Crystal  Space group  Case  Theory  Remark  Result
Ir-Au-Sn compound IrAuSn4  P4/mmm  -  HISS  -  electronic density of states near the Fermi level (within about 0.2 eV) 0.287 states/eV per atom
Ru-Cu-Al compound Ru3CuAl2  P-3m1  (11-20) facet, slab thickness = 4.2 Å  PBEsol  -  electronic density of states near the Fermi level (within about 0.2 eV) 1.243 states/eV per atom
Ni-Cu compound NiCu3  P-6m2  -  LDA  -  electronic density of states near the Fermi level (within about 0.2 eV) 0.527 states/eV per atom; average Fermi velocity 5.347 10⁵ m/s; max. atomic spin moment ms 0.000 μB
Sc-Pd-Au-Ga compound Sc4Pd2AuGa  R-3m  (10-10) facet, slab thickness = 6.7 Å  MS1  -  electronic density of states near the Fermi level (within about 0.2 eV) 0.625 states/eV per atom
Ta3Ru2Al  P4/mmm  -  PBEsol  -  electronic density of states near the Fermi level (within about 0.2 eV) 0.708 states/eV per atom; Hill shear modulus 83.42 GPa; Hill-averaged Young's modulus 220.0 GPa; C11 398.4 GPa; C12 108.5 GPa; C13 143.3 GPa
LaPdSn  Pnma  (001) surface, 7.9 Å film  PBEsol  -  electronic density of states near the Fermi level (within about 0.2 eV) 0.725 states/eV per atom
yttrium scandium selenide (YScSe2)  R3m  (11-20) facet, slab thickness = 7.6 Å  r²SCAN+SOC  -  electronic density of states near the Fermi level (within about 0.2 eV) 0.636 states/eV per atom
HgSb2  I41/amd  (110) surface, 10.3 Å film  rMS-RPBEl  doubtful  electronic density of states near the Fermi level (within about 0.2 eV) 0.417 states/eV per atom
lanthanum iridium germanide (LaIr2Ge2)  P4/nmm  -  HSE06  -  electronic density of states near the Fermi level (within about 0.2 eV) 0.458 states/eV per atom
CaGePtSi2  I4mm  (100) facet, slab thickness = 6.4 Å  r²SCAN+SOC  doubtful  electronic density of states near the Fermi level (within about 0.2 eV) 0.449 states/eV per atom
Nb-V-Ir compound Nb4VIr5  P4/mmm  -  r²SCAN+SOC  -  electronic density of states near the Fermi level (within about 0.2 eV) 0.878 states/eV per atom
Sc-Zr-Rh compound Sc4ZrRh5  P4/mmm  (110) facet, slab thickness = 9.1 Å  HSE06  doubtful  electronic density of states near the Fermi level (within about 0.2 eV) 0.452 states/eV per atom
calcium gold germanide (Ca2AuGe2)  C2/m  -  HSE06  -  electronic density of states near the Fermi level (within about 0.2 eV) 0.248 states/eV per atom
S2Se2SnW  Cm  nanosheet, 1-layer slab  rVV10  -  electronic density of states near the Fermi level (within about 0.2 eV) 0.326 states/eV per atom
Ti2MoAu  P4/mmm  (110) surface, 11.3 Å film  WC  -  electronic density of states near the Fermi level (within about 0.2 eV) 0.939 states/eV per atom
Yb-Pt compound YbPt3  Pm-3m  -  PBEsol  -  electronic density of states near the Fermi level (within about 0.2 eV) 5.105 states/eV per atom; average Fermi velocity 0.755 10⁵ m/s
La-Y-Sc compound La2YSc  R3m  -  BEEF-vdW  -  electronic density of states near the Fermi level (within about 0.2 eV) 1.603 states/eV per atom; average Fermi velocity 2.054 10⁵ m/s
Mo-Pt compound MoPt2  Immm  -  r2SCAN  -  electronic density of states near the Fermi level (within about 0.2 eV) 0.605 states/eV per atom; average Fermi velocity 5.372 10⁵ m/s
tantalum nickel boride (TaNiB)  Cmcm  (001) facet, slab thickness = 4.6 Å  WC  doubtful  electronic density of states near the Fermi level (within about 0.2 eV) 0.872 states/eV per atom
LaIr2GaGe  P4/nmm  (100) surface, 6.3 Å film  HSE06  -  electronic density of states near the Fermi level (within about 0.2 eV) 0.426 states/eV per atom
Nb-Sn compound NbSn2  I4/mcm  (101) facet, slab thickness = 8.6 Å  optPBE-vdW  -  electronic density of states near the Fermi level (within about 0.2 eV) 0.615 states/eV per atom
Al2Cu  P21/m  (010) surface, 7.0 Å film  r2SCAN  doubtful  electronic density of states near the Fermi level (within about 0.2 eV) 0.279 states/eV per atom
calcium copper germanide (CaCu2Ge)  P6_3/mmc  (10-10) facet, slab thickness = 10.7 Å  r²SCAN+SOC  doubtful  electronic density of states near the Fermi level (within about 0.2 eV) 0.451 states/eV per atom
Ca2BiS  R-3m  (11-20) surface, 6.0 Å film  PBEsol  doubtful  electronic density of states near the Fermi level (within about 0.2 eV) 0.565 states/eV per atom
HgTl  Pm-3m  -  PBEsol  -  electronic density of states near the Fermi level (within about 0.2 eV) 0.490 states/eV per atom; average Fermi velocity 11.75 10⁵ m/s
Pt-Ni compound Pt5Ni  P-62m  (10-10) facet, slab thickness = 8.1 Å  HISS  -  electronic density of states near the Fermi level (within about 0.2 eV) 0.306 states/eV per atom; spin polarisation in the vicinity of the Fermi level -59.25 %; max. atomic spin moment ms 1.007 μB
full-Heusler MgPd2Sb  -  (110) facet, slab thickness = 11.4 Å  MGGAC  -  electronic density of states near the Fermi level (within about 0.2 eV) 0.375 states/eV per atom
Ti-Ta-W-Ru compound TiTaWRu  P4mm  -  r²SCAN+rVV10  -  electronic density of states near the Fermi level (within about 0.2 eV) 0.562 states/eV per atom; average Fermi velocity 4.729 10⁵ m/s
Ta-Rh compound TaRh  Pmma  (100) facet, slab thickness = 6.8 Å  PBEsol+SOC  -  electronic density of states near the Fermi level (within about 0.2 eV) 1.232 states/eV per atom
V-Ru-Ga compound V2Ru2Ga  Cmcm  (110) facet, slab thickness = 8.9 Å  HSE06  -  electronic density of states near the Fermi level (within about 0.2 eV) 0.440 states/eV per atom
HfVGe  P4/nmm  (100) surface, 7.3 Å film  PBEsol  -  electronic density of states near the Fermi level (within about 0.2 eV) 0.961 states/eV per atom
Ta-Nb-W-Mo compound TaNbWMo  F-43m  (110) facet, slab thickness = 6.8 Å  PBEsol  -  electronic density of states near the Fermi level (within about 0.2 eV) 1.031 states/eV per atom